Simulation summary

When the reaction O-H* + SiMe2(nOct)(NMe2) → O-SiMe2(nOct)* + HNMe2 (SiMe2(nOct)(NMe2) = (dimethylamino)dimethyl(octyl)silane) on model SiOCH: methylated a-SiO2, 2.8 Si-CH3 nm⁻², 1.4 OH nm⁻² (surface cell area 2.90 nm², p = 10 Pa) is calculated with transition-state theory on HSE06-D3(BJ)//r²SCAN+rVV10 (remark: r2SCAN+rVV10 missed its lab check on sticking probabilities; one patch of a glass that a learned potential made; the slab may have a lower form), the Arrhenius activation energy Ea with the adsorbed state as initial state, T = 250 °C is 0.78 eV, the log10(k/s⁻¹) from the adsorbed state at 250 °C is 4.1, the base-10 logarithm of the reverse rate coefficient in s⁻¹ at 250 °C is -2.2 and the log10 of the reaction probability per surface collision at 250 °C is -6.1.
When the reaction Ta(NMe2)5 → C10H29N5Ta* + H* (by C-H scission; Ta(NMe2)5 = pentakis(dimethylamido)tantalum) at a full inhibitor layer of butanethiol (bound by BuSH → C4H9S* + ½ H2; 5.7 per nm²) on bare (0001) face of ruthenium (surface cell area 1.57 nm², p = 10 Pa) is calculated with transition-state theory on rev-vdW-DF2//r²SCAN+rVV10 (remark: not checked against measurements; a surface atom is drawn up, over an unknown barrier; from a constrained structure, not a true saddle; with estimated vibrations), the Arrhenius activation energy Ea with the adsorbed state as initial state, T = 250 °C is 6.39 eV, the log10(k/s⁻¹) from the adsorbed state at 250 °C is -52.0 and the log10 of the reaction probability per surface collision at 250 °C is -67.3.
We ran transition-state theory on ωB97M-V//r²SCAN+rVV10 on the reaction N-H* + HfCl4 → N-HfCl3* + HCl at a full inhibitor layer of acetic acid (bound by AcOH + NH2* → C2H3O2* + NH3; 4.3 per nm²) on amorphous Si3N4 with surface densities of 4.3 NH2 and 4.3 NH per nm² (surface cell area 1.16 nm², p = 10 Pa) (remark: not checked against measurements; its edge-sharing tetrahedra may be unusually reactive; one patch of a glass that a learned potential made; the slab has a lower form; with estimated vibrations) and found that its Arrhenius activation energy Ea with the adsorbed state as initial state, T = 250 °C is 2.25 eV, its log10(k/s⁻¹) from the adsorbed state at 250 °C is -8.5, its base-10 logarithm of the reverse rate coefficient in s⁻¹ at 250 °C is 12.1 and its log10 of the reaction probability per surface collision at 250 °C is -7.4.
We ran transition-state theory on rev-vdW-DF2//r²SCAN+rVV10 on the reaction [C2H5O]* + Ru(tmm)(CO)3 → [C2H5O]Ru(tmm)(CO)2* + CO (Ru(tmm)(CO)3 = tricarbonyl(trimethylenemethane)ruthenium) at a full inhibitor layer of ethanol (bound by EtOH + OH* → C2H5O* + H2O; 5.4 per nm²), less one molecule per cell, on a-Al2O3 with an OH site density of 7.2 sites/nm² (surface cell area 1.11 nm², p = 10 Pa) (remark: not checked against measurements; a spectator ligand has slipped on or left its metal; from a constrained structure, not a true saddle; one patch of a glass that a learned potential made; the slab has a lower form; the true top may be higher; with estimated vibrations) and found that its Arrhenius activation energy Ea with the adsorbed state as initial state, T = 250 °C is 2.42 eV, its log10(k/s⁻¹) from the adsorbed state at 250 °C is -10.2 and its log10 of the reaction probability per surface collision at 250 °C is -22.4.
We ran transition-state theory on ωB97M-V//r²SCAN+rVV10 on the reaction [C6H6N]* + Hf(MeCp)2Me2 → Me* + [C6H6N]Hf(MeCp)2Me (Hf(MeCp)2Me2 = dimethylbis(methylcyclopentadienyl)hafnium) at a full inhibitor layer of aniline (bound by aniline + OH* → C6H6N* + H2O; 4.2 per nm²) on a-HfO2 with an OH site density of 6.7 sites/nm² (surface cell area 1.19 nm², p = 10 Pa) (remark: not checked against measurements; a higher saddle may lie on the way; crowded by its periodic images; from a constrained structure, not a true saddle; one patch of a glass that a learned potential made; with estimated vibrations) and found that its Arrhenius activation energy Ea with the adsorbed state as initial state, T = 250 °C is 2.09 eV and its log10(k/s⁻¹) from the adsorbed state at 250 °C is -8.8.
When the reaction Mo(CO)6 → Mo(CO)5* + CO* at a full inhibitor layer of pyridine (bound by pyridine → C5H4N* + ½ H2; 4.7 per nm²), less one molecule per cell, on bare (110) face of tungsten (surface cell area 1.48 nm², p = 10 Pa) is calculated with transition-state theory on rev-vdW-DF2//r²SCAN+rVV10 (remark: not checked against measurements; from a constrained structure, not a true saddle; other bonds change too; the inhibitors move aside, over an unknown barrier; the top may be a constrained point on the way into the layer; with estimated vibrations), the Arrhenius activation energy Ea with the adsorbed state as initial state, T = 250 °C is 0.57 eV, the log10(k/s⁻¹) from the adsorbed state at 250 °C is 4.5, the base-10 logarithm of the reverse rate coefficient in s⁻¹ at 250 °C is -4.1 and the log10 of the reaction probability per surface collision at 250 °C is -6.1.
When the reaction Ru(EtCp)2 → C14H17Ru* + H* (by C-H scission; Ru(EtCp)2 = bis(ethylcyclopentadienyl)ruthenium) at a full inhibitor layer of ethanol (bound by EtOH → C2H5O* + ½ H2; 4.7 per nm²), less one molecule per cell, on bare (111) face of copper (surface cell area 1.48 nm², p = 10 Pa) is calculated with transition-state theory on optB88-vdW//r²SCAN+rVV10 (remark: not checked against measurements; an unconfirmed saddle; the inhibitors move aside, over an unknown barrier; with estimated vibrations), the Arrhenius activation energy Ea with the adsorbed state as initial state, T = 250 °C is 1.42 eV, the log10(k/s⁻¹) from the adsorbed state at 250 °C is 0.2, the base-10 logarithm of the reverse rate coefficient in s⁻¹ at 250 °C is 4.2 and the log10 of the reaction probability per surface collision at 250 °C is -10.1.
We ran transition-state theory on rev-vdW-DF2//r²SCAN+rVV10 on the reaction Ru(chd)(CO)3 → Ru(chd)(CO)2* + CO* (Ru(chd)(CO)3 = tricarbonyl(1,3-cyclohexadiene)ruthenium) at a full inhibitor layer of acetic acid (bound by AcOH → C2H3O2* + ½ H2; 5.6 per nm²) on bare TiN(100) (1.78 nm² cell, gas at 10 Pa) (remark: not checked against measurements; from a constrained structure, not a true saddle; its electronic state is in doubt; with estimated vibrations) and found that its Arrhenius activation energy Ea with the adsorbed state as initial state, T = 250 °C is 3.74 eV and its log10(k/s⁻¹) from the adsorbed state at 250 °C is -24.7.